DFT results

When substitutional Zr on one Si site 3.2 Å below the Si-terminated Mo3Si(110) surface is calculated with rev-vdW-DF2 (remark: this method missed its lab check on pure metals), the Zr_Si defect formation energy with chemical potentials from solid Zr and solid Si is 2.16 eV.
We ran rev-vdW-DF2 on the surface step SiIN(C(CH3)(NCH(CH3)2))(CH(CH3)2)* → SiI* + iPr-amd* on Ni/Si-terminated NiSi (010) (cell setting b < a < c) (iPr-amd: N,N'-diisopropylacetamidinate) (remark: this method missed its lab check; the surface itself rearranges; only an estimate, as no saddle converged) and found that its barrier height from the adsorbed reactant to the transition state is 0.12 eV.
We ran r2SCAN on the Co_La defect in hexagonal lanthanum sesquioxide (spin magnetic moments of 5 and 6 μB in charge states +3 and +2, respectively) (remark: the same atoms are lower as another defect; may be a broken-symmetry spin state; the spin is unsure; one charge would lose its carrier to a band; the host itself traps this carrier about as well; this method missed its lab check) and found that its (+3/+2) level relative to the valence band maximum is -0.12 eV and its (+3/+2) level's depth below the conduction band minimum is 4.35 eV.
When the band of the rock of CH3 bonded to N (the highest in wavenumber of 3 such; one mode per cell) at the reacting site after the step SiMe3(NMe2) → SiMe3* + NMe2* on clean MgO(100) (1.4 nm² per periodic cell) is calculated with r²SCAN+rVV10 (remark: not checked against measurements; the product may have lower forms), the absolute IR intensity A per cell (E-field perpendicular to the surface) is 4.9 km/mol.
We ran r2SCAN on an O atom (bonded to 2 In and 1 Ga at 1.87 to 2.11 Å) in amorphous indium-gallium oxide (1:2 In:Ga) (undefected host, quenched structure no. 8) (remark: such values missed their lab check; a learned potential made the glass) and found that its NQCC C_Q for ¹⁷O is 5.43 MHz and its electric field gradient asymmetry parameter is 0.03.
We ran r2SCAN on the tetragonal P42/nmc phase of HfO2 with Sr on 3.12% of the cation sublattice, 1.56% of O sites vacant for charge compensation and a further 3.12% vacant without compensation (zero external stress, random alloy modelled by one Hf31SrO61 SQS) (remark: not checked against measurements; the tetragonal cell is distorted, and is tetragonal only on average) and found that its average high-frequency dielectric constant ε_∞ is 5.01.
We ran r2SCAN on an O atom (bonded to 4 In; 2.86 Å from the defect) at interstitial H (charge -1; as a hydroxyl; nearest metals Zn at 2.4 Å, In at 2.6 Å, In at 2.6 Å, In at 2.7 Å and In at 2.9 Å) in amorphous In-Zn oxide (In:Zn = 5:1) (remark: such values missed their lab check; a learned potential made the glass; metals trap two of the electrons, and in HSE06 such forms are almost never as stable as charge +1; includes a lasting rearrangement of the glass) and found that its NQCC C_Q for ¹⁷O is -2.45 MHz and its electric field gradient asymmetry parameter is 0.28.
When an O atom (bonded to 1 Ga and 3 Zn; 2.96 Å from the defect) at an O vacancy holding one H (charge +1; as H on metal; the missing O was bonded to 1 Ga and 2 Zn; nearest metals Ga at 1.7 Å, Zn at 2.0 Å, Zn at 2.1 Å, Ga at 3.0 Å and Zn at 3.4 Å) in amorphous Ga-Zn oxide (Ga:Zn = 1:2) is calculated with LAK on r²SCAN geometries (remark: such values missed their lab check; a learned potential made the glass), the NQCC C_Q for ¹⁷O is -1.37 MHz.
When the reaction Rh(hfac)(CO)2* → Rh(hfac)(CO)* + CO* on Rh(211) precovered with 1.1 hfac per nm² (1.78 nm² cell, hfac: hexafluoroacetylacetonate) is calculated with harmonic transition-state theory on RPBE//rev-vdW-DF2 (remark: may be too fast, as any rise to the separated fragments isn't counted), the log10 of the reactive sticking coefficient at 300 °C, neglecting site blocking by the layer is -12.8.
When adsorbed cyclo[C(CH2)CHCHCHCH] on Si-terminated ZrSi2(021) (lattice setting c < a < b) is calculated with optB88-vdW//rev-vdW-DF2 (remark: the same calculation in rev-vdW-DF2 missed its lab check on binding energies), the adsorption Gibbs free energy ΔG_ads(T, p) at T = 200 °C and p = 10 Pa, harmonic approximation is -0.91 eV, the adsorption Gibbs free energy ΔG_ads(T, p) at T = 300 °C and p = 10 Pa, harmonic approximation is -0.63 eV and the adsorption Gibbs free energy ΔG_ads(T, p) at T = 400 °C and p = 10 Pa, harmonic approximation is -0.35 eV.
We ran RPBE on rescaled PBEsol geometries on the step along [011] on the (100) surface of cubic Ni (nickel) (space group Fm-3m) (non-reconstructed (3 -1 1) vicinal slab, 1 ML step height, 3.7 Å terrace width) (remark: such dipoles came out smaller than the few measured ones) and found that its step dipole moment per repeat unit (positive when it reduces the work function) is 0.065 D.
When the (N_O–V_O) defect complex in tetragonal ZrSiO4 (zirconium(IV) silicate) (space group I41/amd) (charge 0, spin 1/2, about Cs symmetry, nucleus: N with 1 Si at 1.64 Å and 2 Zr at 2.11 to 2.12 Å, part of the defect, 1.64 Å from the atom with the most spin) is calculated with r²SCAN on HSE06 geometries (remark: this charge is never the stable one; in a test radical the isotropic part was over 25% off the all-electron value), the ¹⁴N isotropic hyperfine coupling constant is 17.5 MHz and the ¹⁴N anisotropic hyperfine constant b (A∥ = a + 2b) is 6.47 MHz.